Within r²SCAN, Ti5O2 in C2/c is found to have a D_calc of 4.98 g/cm3, an energy relative to competing phases of 15 meV atom⁻¹, an E_coh per atom of 5.87 eV atom⁻¹ and a density of states at the Fermi level of 0.39 per eV per atom. Within r²SCAN+rVV10, Ba2TeBr2 in P-3m1 is found to have a magnetic moment per atom of 0.00 μ_B/atom. Within HSE06 with spin-orbit coupling where it matters, over all directions, indium titanate in Pnma (carriers: electrons) is found to have an electron band mass of 0.33 mₑ. the rubidium potassium telluride RbKTe in P4/nmm was studied in HSE06+D3, where its magnetic moment per atom equals 0.00 μ_B/atom.